At the rev-vdW-DF2 level, P2 on the Ru/Si-terminated CsCl-type RuSi(110) surface shows a shortest bond from adsorbate P to surface Si of 2.30 Å, a shortest bond from adsorbate P to surface Ru of 2.45 Å and a P-P bond length within the adsorbate of 2.45 Å.
According to HSE06 ΔSCF on r2SCAN geometries, the O atom (of those within 4 Å) whose 1s level changes most at an O vacancy holding two H (charge 0) in amorphous InGaZnO4 of low density (5.24 g/cm³) (remark: not checked against measurements; a learned potential made the glass; some sites include a lasting rearrangement of the glass) has a core-level O 1s binding-energy shift (relative to its element's mean in the defect-free film, mean over 8 sites) of 0.07 eV, a core-level O 1s binding-energy shift (relative to its element's mean in the defect-free film, lowest of 8 sites) of -0.93 eV, a core-level O 1s binding-energy shift (relative to its element's mean in the defect-free film, highest of 8 sites) of 0.85 eV and a scatter (1σ) of the core-level O 1s binding-energy shift (over 8 sites) of 0.55 eV.
According to r2SCAN+rVV10, Si(nPr)Cl3 adsorbed on amorphous Al2O3 with 7.2 OH per nm² (coverage 0.90 per nm², intact) (remark: not checked against measurements; one small patch, and a learned potential made the glass; the surface is metastable, as it has a lower form; at best metastable, as a reacted form is lower in r2SCAN+rVV10; a bond of the surface opens) has an adsorption energy (negative if bound) of -0.96 eV.
According to hybrid DFT (HSE06), an interstitial H atom close to the interface between SiO₂ and Si(001) (model no. 2) (0.1 Å on the Si side of interface 2, coordinated by 2 Si at charge +1 and by 1 Si at charge -1) (remark: one site in one model) has a net spin moment (charge state +1) of 0.00 μB, a length of the H atom's shortest bond, to Si (charge state +1) of 1.658 Å and an intrinsic atomic orbital (IAO) charge of the H atom (charge state +1) of -0.17 e.
According to DFT (r2SCAN), an O vacancy near the interface of monoclinic HfO2(001) on amorphous SiO2 (4.8 Å into the amorphous SiO2 from interface 1, at a site bonded to 2 Si) (remark: one site in one model; the same calculation in HSE06 missed its lab check) has an effective correlation energy U (charge +1) of -0.44 eV.
According to ωB97M-V/C-PCM//B3LYP-D4, the combined attack of HF(aq) and H₃O⁺(aq) that cleaves the Si–N bond in silicon nitride modeled as the cluster Si(NHSiH₃)(NH₂)₂-NHSiH₃ (explicit solvation by 3 extra waters, 1 molar etchant in preassociated form, associative channel, distinct from the lowest channel identified) (remark: this method missed its lab check; ωB97M-V's Si-N barriers are far below those from measured etch rates) has a Gibbs energy barrier at 25 °C (largest rise from the reactants or any minimum reached first) of 56.9 kJ/mol.
At the a collision-limit estimate on ωB97M-V//PBE0-D3(BJ) level, the gas-phase reaction NbF4I → NbF4 + I (remark: not checked against measurements) shows a log10 of an upper bound on the high-pressure rate constant in s⁻¹ (200 °C) of -3.6, a log10 of an upper bound on the high-pressure rate constant in s⁻¹ (300 °C) of 0.0 and a log10 of an upper bound on the high-pressure rate constant in s⁻¹ (400 °C) of 2.5.
According to r2SCAN+rVV10, BuPO3H2 adsorbed on amorphous HfO2 with 6.7 OH per nm² (coverage 0.42 × 10¹⁴ cm⁻², molecular state) (remark: one small patch, and a learned potential made the glass; at best metastable, as a reacted form is lower in r2SCAN+rVV10) has a net Bader charge on the adsorbate of -0.05 e and a vacuum level shift on adsorption of -0.23 eV.
At the transition-state theory on rev-vdW-DF2//r2SCAN+rVV10 level, the reaction Ru(chd)(CO)3 → Ru(chd)(CO)2* + CO* (Ru(chd)(CO)3 = tricarbonyl(1,3-cyclohexadiene)ruthenium) at a full inhibitor layer of 3-hexyne (bound by hexyne → C6H9* + ½ H2; 3.2 per nm²) on clean ruthenium (0001) surface (A = 1.57 nm², P = 10 Pa) (remark: not checked against measurements; a higher saddle may lie on the way; from a constrained structure, not a true saddle; with estimated vibrations) shows a log10 of the net rate per site in s⁻¹, ignoring competing reactions (150 °C) of -19.3, a log10 of the net rate per site in s⁻¹, ignoring competing reactions (250 °C) of -16.4 and a log10 of the net rate per site in s⁻¹, ignoring competing reactions (350 °C) of -14.9.
At the rev-vdW-DF2 level, a single W-for-Sc substitution in the terminating Sc plane of ScSi(010) (axes c < a < b) shows a height of W above the clean surface's top atoms of -0.41 Å, a displacement of W from the lattice site of 0.41 Å, a distance from W to the nearest Si of 2.63 Å, a distance from W to the nearest Sc of 2.87 Å, a Bader charge of W of -0.03 e and a largest displacement of a host atom of 0.09 Å.
At the B2GP-PLYP-D3(BJ)//ωB97X-D3(BJ) level, the gas-phase ion-pair formation e⁻ + ZnH(OEt) → Zn(OEt)⁺ + H⁻ + e⁻ (remark: not checked against measurements) shows a thermochemical threshold energy at 0 K of 11.02 eV.
According to hybrid DFT (HSE06), a Cu–C defect pair (Cuᵢ–C_Si) in α-quartz SiO₂ (P3₂21) (charge 0, spin 1/2, about C2 symmetry, nucleus: O with 1 Si at 1.58 Å and 1 Cu at 1.78 Å, 1.78 Å from the atom with the most spin, mean of 2 alike) has an isotropic ¹⁷O hyperfine coupling a of -31.6 MHz, an axial ¹⁷O hyperfine coupling b (A∥ = a + 2b) of -13.0 MHz, a quadrupole coupling eQVzz/h of ¹⁷O of -3.71 MHz, a field-gradient asymmetry η of 0.61, a net spin on the atom (in its Voronoi cell) of 0.071 electrons and a net s spin on the atom (in its PAW sphere) of 0.004 electrons.